DFT results

We ran SevenNet-l3i5 (machine-learned potential) on HfO8Ta3 [Pmmm, No. 47] (remark: without LO-TO splitting) and found that its highest phonon wavenumber at q = 0 (without LO–TO splitting) is 620 cm⁻¹.

We ran PBE on As2CCa3Zr [P-6m2, No. 187] and found that its calculated density is 3.605 g/cc, its average nearest-neighbor distance is 2.639 Å, its unit-cell edge length a is 4.195 Å, its c is 11.28 Å and its Zr-site bond length averaged over the 3 nearest neighbours is 2.422 Å.

When As2Ga3P [P3m1, No. 156] (-1.5% (0001) biaxial strain) is calculated with PBE, the wavenumber of the lowest-lying optical phonon at the Brillouin zone centre (negative if imaginary) is 55.94 cm⁻¹.

We ran LDA on NiAs-type CrTe [P6_3/mmc, No. 194] (-2.4% (11-20) biaxial strain) and found that its total magnetic moment per atom is 1.70 Bohr magnetons per atom. Experimentally, unstrained CrTe (P63/mmc) has a saturation moment per atom of 1.2 μB (extrapolated to 0 K).

We ran LDA on InGaAlSb3 [Imm2] and found that its formation energy per atom is -0.14 eV atom⁻¹.

When C2FeNiO6 [R-3, No. 148] is calculated with vdW-DF-cx (remark: not the ground state), the total magnetic moment per atom is 0.22 Bohr magnetons per atom.

We ran LDA on Mg4TeSe3 [R3m] (-1% biaxial strain in the (0001) plane) and found that its hole eff. mass (directional harmonic avg.) is 0.434 m0, its strain energy E_s is 1.389 meV per atom and its ⟨σ_∥⟩ (tension positive) is -0.836 GPa.

When BaSrSnTiO6 [Pmmm] is calculated with WC, the formation energy per atom is -2.85 eV atom⁻¹.

We ran PET-OMat-S+D3(BJ) (machine-learned potential) on CO2Ti2 [I-4m2, No. 119] (+1.2% (110) biaxial strain) and found that its strain energy E_s is 1.249 meV per atom and its ⟨σ_∥⟩ (tension positive) is 1.427 GPa.

We ran rev-vdW-DF2 on NbSe8W3 [Pm, No. 6] and found that its formation energy per atom is -0.53 eV atom⁻¹.

When half-Heusler FeNiSb is calculated with AM05 (remark: not the ground state), the total magnetic moment per atom is 1.13 Bohr magnetons per atom. In the lab, FeNiSb (F-43m) shows a saturation moment per atom of 0.787 μB (C1_b half-Heusler).

When TiNbSi2 [Immm] is calculated with optB88-vdW, the electronic DOS in a window of about ±0.2 eV centered on the Fermi energy is 0.480 states/eV per atom and the ⟨v_F⟩ is 5.279 10⁵ m/s.